Calculated properties

amorphous Ga-Zn-O with Ga:Zn = 2:1, Zn atom (bonded to 4 O; 2.39 Å from the defect) at an O vacancy holding one H (charge +1; as H on metal; the missing O was bonded to 2 Ga and 2 Zn; nearest metals Zn at 1.9 Å, Ga at 1.9 Å, Zn at 2.4 Å, Ga at 2.4 Å and Zn at 3.4 Å)
functional: r2SCAN
remark: not checked against measurements; a learned potential made the glass; without the cell's charged background, about 0.2 eV higher per unit of positive charge; with the core hole its sign may differ
initial-state Zn 1s binding energy relative to the average for zinc in the defect-free film: 0.50 eV
initial-state contribution to the Zn 1s binding energy shift, referenced to the same atom with no defect present: 0.23 eV

amorphous In-Ga-Zn oxide (In:Ga:Zn = 5:1:3), Zn atom (bonded to 4 O; 2.63 Å from the defect) at interstitial H (charge -1; as H on metal; nearest metals In at 2.0 Å, In at 2.0 Å, Zn at 2.6 Å, Zn at 3.0 Å and Ga at 3.2 Å)
functional: r2SCAN
remark: not checked against measurements; a learned potential made the glass; usually not the lowest form at this charge; without the cell's charged background, about 0.2 eV higher per unit of positive charge; with the core hole its sign may differ
initial-state Zn 1s binding energy relative to the average for zinc in the defect-free film: 0.23 eV
initial-state contribution to the Zn 1s binding energy shift, referenced to the same atom with no defect present: -0.04 eV

amorphous In-Zn oxide (In:Zn = 1:1), Zn atom (with a share of the trapped electrons; neighbours O at 1.98, 1.98 and 2.12 Å; nearest metal Zn at 2.50 Å; 2.16 Å from the defect) at an O vacancy holding one H (charge -1; as H on metal; the missing O was bonded to 1 In and 3 Zn; nearest metals Zn at 2.2 Å, Zn at 2.2 Å, Zn at 2.2 Å, In at 2.3 Å and Zn at 2.7 Å)
functional: r2SCAN
remark: not checked against measurements; a learned potential made the glass; it may ionize in a larger cell; metals trap two of the electrons, and in HSE06 such forms are almost never as stable as charge +1; without the cell's charged background, about 0.2 eV higher per unit of positive charge; with the core hole its sign may differ
initial-state Zn 1s binding energy relative to the average for zinc in the defect-free film: 0.90 eV
initial-state contribution to the Zn 1s binding energy shift, referenced to the same atom with no defect present: 0.67 eV

amorphous In-Zn oxide (In:Zn = 1:2), Zn atom (bonded to 4 O; to 5 O without the defect; 2.81 Å from the defect) at interstitial H (charge -1; as H on metal; nearest metals Zn at 1.8 Å, In at 1.9 Å, In at 2.3 Å, Zn at 2.8 Å and Zn at 3.2 Å)
functional: r2SCAN
remark: not checked against measurements; a learned potential made the glass; usually not the lowest form at this charge; includes a lasting rearrangement of the glass; without the cell's charged background, about 0.2 eV higher per unit of positive charge; with the core hole its sign may differ
initial-state Zn 1s binding energy relative to the average for zinc in the defect-free film: 0.15 eV
initial-state contribution to the Zn 1s binding energy shift, referenced to the same atom with no defect present: 0.17 eV

amorphous Ga-Zn-O with Ga:Zn = 1:2, Zn atom (bonded to 4 O; 2.42 Å from the defect) at interstitial H (charge +1; as a hydroxyl; nearest metals Zn at 2.3 Å, Zn at 2.4 Å, Ga at 2.5 Å, Zn at 2.5 Å and Zn at 2.5 Å)
functional: r2SCAN
remark: not checked against measurements; a learned potential made the glass; without the cell's charged background, about 0.2 eV higher per unit of positive charge; with the core hole its sign may differ
initial-state Zn 1s binding energy relative to the average for zinc in the defect-free film: 0.59 eV
initial-state contribution to the Zn 1s binding energy shift, referenced to the same atom with no defect present: 0.55 eV

amorphous Ga-Zn-O with Ga:Zn = 1:5, Zn atom (bonded to 4 O; 2.81 Å from the defect) at interstitial H (charge -1; as H on metal; nearest metals Zn at 1.5 Å, Zn at 2.0 Å, Zn at 2.7 Å, Zn at 2.8 Å and Zn at 3.0 Å)
functional: r2SCAN
remark: not checked against measurements; a learned potential made the glass; usually not the lowest form at this charge; without the cell's charged background, about 0.2 eV higher per unit of positive charge; with the core hole its sign may differ
initial-state Zn 1s binding energy relative to the average for zinc in the defect-free film: 0.00 eV
initial-state contribution to the Zn 1s binding energy shift, referenced to the same atom with no defect present: 0.11 eV

am-InGaZnO₄, Zn atom (bonded to 4 O; to 5 O without the defect; 2.41 Å from the defect) at an O vacancy with one H 2.3 Å away (charge +1; as H on metal; the missing O was bonded to 1 In, 1 Ga and 2 Zn; the metals nearest to the vacant site are Ga at 2.0 Å, Zn at 2.2 Å, Zn at 2.4 Å, In at 3.0 Å and Ga at 3.1 Å)
functional: r2SCAN
remark: not checked against measurements; a learned potential made the glass; without the cell's charged background, about 0.2 eV higher per unit of positive charge; with the core hole its sign may differ
initial-state Zn 1s binding energy relative to the average for zinc in the defect-free film: -0.14 eV
initial-state contribution to the Zn 1s binding energy shift, referenced to the same atom with no defect present: 0.02 eV

amorphous In-Zn-O with In:Zn = 1:5, Zn atom (with a share of the trapped electrons; neighbours O at 1.95, 2.04 and 2.06 Å; nearest metal Zn at 2.46 Å; 1.81 Å from the defect) at an O vacancy (charge 0; the missing O was bonded to 4 Zn; nearest metals Zn at 1.7 Å, Zn at 1.7 Å, Zn at 1.8 Å, Zn at 2.4 Å and Zn at 3.2 Å)
functional: r2SCAN
remark: not checked against measurements; a learned potential made the glass; with the core hole its sign may differ
initial-state Zn 1s binding energy relative to the average for zinc in the defect-free film: 0.96 eV
initial-state contribution to the Zn 1s binding energy shift, referenced to the same atom with no defect present: 0.70 eV